DFT results

A Ga atom (neighbours O at 1.93, 1.97, 1.98 and 2.00 Å; H at 1.62 Å; nearest metal Ga at 2.99 Å; 1.62 Å from the defect) at an O vacancy with one H 3.2 Å away (charge -1; as H on metal; the missing O was bonded to 3 Ga; the metals nearest to the vacant site are Ga at 1.6 Å, In at 1.8 Å, Ga at 2.1 Å, Ga at 3.1 Å and Ga at 3.4 Å) in indium gallium oxide (amorphous, 1 In per 5 Ga) was studied in DFT (r2SCAN) (remark: not checked against measurements; a learned potential made the glass; metals trap two of the electrons, and in HSE06 such forms are almost never as stable as charge +1; without the cell's charged background, about 0.2 eV higher per unit of positive charge; with the core hole its sign may differ), where its ΔE$_{B}$(Ga 1s, initial state) with respect to the pristine-film Ga average equals 0.37 eV and its Ga 1s BE shift (initial state only, same atom, defective minus pristine) equals 0.03 eV. The F-N pair (F off-centre on a vacant Ru site and interstitial N) in Ru (space group P63/mmc) (96-site supercell) was studied in PBEsol on rescaled r²SCAN geometries (remark: not checked against measurements; may include binding to the vacancy beside F; the interaction reaches far, so further shells and periodic images may matter; only an order of magnitude, with no vibrational entropy), where its log₁₀ K$_{pair}$ at 100 °C (dilute-limit equilibrium ratio of pair concentration to the product of isolated-solute concentrations, all per host atom) equals 18.1 and its log₁₀ K$_{pair}$ at 400 °C (dilute-limit equilibrium ratio of pair concentration to the product of isolated-solute concentrations, all per host atom) equals 10.3. Within r²SCAN ΔSCF, an In atom (with a share of the trapped electrons; neighbours O at 2.12, 2.15 and 2.22 Å; nearest metal In at 2.82 Å; 1.8 Å from the defect) at an O vacancy with one H 2.6 Å away (charge -1; as H on metal; the missing O was bonded to 4 In; the metals nearest to the vacant site are In at 1.8 Å, In at 2.1 Å, In at 2.3 Å, In at 3.0 Å and In at 3.9 Å) in In$_{2}$O$_{3}$ with an amorphous structure (remark: not checked against measurements; a learned potential made the glass; it may ionize in a larger cell; metals trap two of the electrons, and in HSE06 such forms are almost never as stable as charge +1; without the cell's charged background, about 0.2 eV higher per unit of positive charge) is found to have a ΔBE(In 3d) relative to the In mean in the defect-free film of -0.22 eV. Within r²SCAN+rVV10, the etch step (*Ge)2(*GeI)GeI + Br(g) → (*Ge)2GeIBr + *GeI• (Br• breaking the Ge-Ge dimer bond) on Ge(100)-(2×1):I with one I on each dimer atom (surface unit cell of 1.28 nm²) (remark: not checked against measurements; the radical is already chemically bound; without the halogen atom's spin-orbit coupling) is found to have an adsorption energy E$_{ads}$ prior to reaction, with negative values for exothermic adsorption of -0.65 eV. Within r²SCAN molecular dynamics, a recoiling Si atom in Si2N2O (sinoite structure, axes c < b < a, bonded to 3 N and 1 O, 200-atom cell at 0 K, kicked along [-0.32 1 -0.84], 36° from pointing at a bonded neighbour, on a line that passes 1.0 Å from the O atom 3.6 Å ahead, one trajectory after a recoil of 61.6 eV) is found to have a time of maximum E$_{pot}$ of 73.6 fs, a PKA displacement magnitude Δr at maximum E$_{pot}$ of 4.71 Å, a minimum N–N pair separation r$_{min}$ attained in the simulation box of 1.32 Å, a d$_{min}$(N–O) reached in the cell of 2.04 Å, a d$_{min}$(N–Si) reached in the cell of 1.24 Å and a minimum O–O pair separation r$_{min}$ attained in the simulation box of 2.25 Å. N on O's site with added H near the interface of amorphous HfO2 on amorphous InGaZn4O7 (0.5 Å into the amorphous InGaZn4O7 from interface 1) was studied in HISS (remark: one site in one model; shallow levels aren't counted; the passivant doesn't stay bonded at the defect; a nearby site is lower; a lower state of another sort isn't counted; includes a wider rearrangement of the stack; a more oxidized form may be more stable; its depth differs with its charge), where its equilibrium trap charge state with E$_{F}$ at E$_{v}$ of a-InGaZn$_{4}$O$_{7}$ equals 6 e. Ru in place of one Ta atom 3.3 Å below the N-terminated ε-TaN(10-11) surface was studied in r²SCAN+rVV10 on rescaled rev-vdW-DF2 geometries (remark: the same calculation in rev-vdW-DF2 missed its lab check on pure metals), where its substitutional formation energy E$_{form}$ (Ru supplied by solid ruthenium, Ta removed to solid tantalum) equals 3.13 eV. Within r²SCAN with half a core hole, an O atom (neighbours Ga at 1.85 Å (which has 4 O), Ga at 1.94 Å (5 O), Ga at 2.01 Å (5 O)) in gallium zinc oxide (amorphous, 1 Ga per 1 Zn) (defect-free, melt-quenched sample 2, broadened by 1 eV, energy scale aligned to the experimental peak of ZnO) (remark: such values missed their lab check; a learned potential made the glass) is found to have an oxygen K-edge XAS onset (0.25 Mb cross-section threshold) of 532.51 eV, an O K-edge XAS centroid (528–548 eV) of 539.18 eV, an O K-edge XANES peak energy (peak 1 of 3) of 534.3 eV, an O K-edge XAS peak position (peak 2 of 3) of 537.0 eV and an E$_{peak}$ (O K-edge absorption, peak 3 of 3) of 541.5 eV. gaseous SePhCl (name: chloro(phenyl)selenium) was studied in ωB97X-D3(BJ), where its ZPE correction equals 2.536 eV. Within HSE06 on r²SCAN geometries, an O atom (neighbours Ga at 1.89 Å (which has 4 O), Ga at 1.90 Å (4 O), Ga at 1.96 Å (3 O); 2.48 Å from the defect) at an O vacancy holding one H (charge 0; as H on metal; the missing O was bonded to 1 In, 1 Ga and 1 Zn; nearest metals Ga at 1.8 Å, Zn at 2.2 Å, In at 2.5 Å, Zn at 3.2 Å and Ga at 3.2 Å) in a-InGaZnO (In:Ga:Zn = 1:2:1) (remark: a learned potential made the glass; this form is never the stable one in HSE06) is found to have a s-orbital spin population in the atom's PAW sphere of 0.013 electrons and a p-orbital spin population in the atom's PAW sphere of 0.055 electrons. interstitial O near the interface of amorphous Al2O3 on amorphous InGaZn4O7 (4.4 Å into the amorphous Al2O3 from interface 1, bonded to 3 Al at charge +2, bonded to 4 Al at charge -2) was studied in HISS (remark: one site in one model; the defect moves or rebonds away from this site; the same calculation in HSE06 missed its lab check), where its thermodynamic transition level ε(0/-2) relative to the valence band maximum of amorphous InGaZn$_{4}$O$_{7}$ equals 2.03 eV. Within DFT (r2SCAN), an In DB (neighbors: 2 As, 1 O) near the Al$_{2}$O$_{3}$/InAs(001) interface (In-terminated InAs) (0.7 Å into the InAs from interface 2, the lower cation-terminated (001) face of InAs against Al2O3, total charge 0, reaction: In• + NH3 → In-NH2 + H) (remark: one path at one site in one model; the released atom ends up bonded, not free; more than one step, with one saddle converged; a carrier stays in the bands, so the reacting atoms have another charge; only H's modes are counted, with one too many at the saddle; not checked against measurements) is found to have a zero-point energy of the transition state minus that of the reactant state, with hydrogen of -0.154 eV, a zero-point energy correction to the forward activation energy, with deuterium of -0.109 eV, a zero-point vibrational energy correction to the reverse activation barrier, ordinary hydrogen (¹H) of -0.009 eV, a zero-point shift of the backward barrier, ²H of -0.007 eV, a zero-point energy contribution to ΔE of reaction, with hydrogen of -0.144 eV and a zero-point vibrational energy (ZPVE) correction to the energy of reaction, deuterium case of -0.102 eV.